Computed values

Formula	Symmetry	Case	Method	Remark	Result
C6H4Cl2CuN2S	P21/m	(010) surface plane, H termination above C, from the bulk band edges	HSE06	-	electron affinity χ 3.41 eV
rhombohedral Cr2S3	R-3	(11-26) surface, ending in 3 S over Cr	r2SCAN	-	on-site magnetic moment μ of the outermost Cr atoms 2.58 μB
SrRhGe3	I4mm	(100) surface plane, SrRhGe3 termination above SrRhGe3	r2SCAN	-	workfunction 3.79 eV
In6MoO12	R-3	(10-11) surface, ending in InO2 over In	r2SCAN	-	Δz of surface In (positive away from the slab center) -0.22 Å
HgC4N3H5Cl2	P21/m	(011) surface, ending in half a plane of Hg over H	r2SCAN+rVV10	-	specific surface energy 0.20 J/m²
Te2Se	P63mc	(11-20) surface plane, Te2Se termination above Te2Se, from the bulk band edges	HSE06	-	ionization potential (IP) 5.43 eV
ordered Mg0.75Hg0.25S	Pmn21	missing S atom, at (0.24, 0.34, 0.13) on the 4b Wyckoff position	r2SCAN with HSE06 band edges	further charges may be stable	0–0 transition energy for electron capture starting from charge state +1 2.05 eV; structural relaxation energy after a defect of charge +1 captures an electron 1.26 eV; mean phonon energy Eph for capture of an electron by the +1 charge state 18 meV; lower bound on the Huang–Rhys factor S for electron capture in charge state +1 69.8; classical barrier height Eb for radiationless electron capture at defect charge +1 0.12 eV; PL peak position for radiative electron capture by the +1 charge state 0.79 eV
layered perovskite Sr2RuO4	I4/mmm	dilute Mg solute	r2SCAN	it replaces Ru	enthalpy of solution at saturation 0.13 eV; volume change 1.9 Å³ per solute atom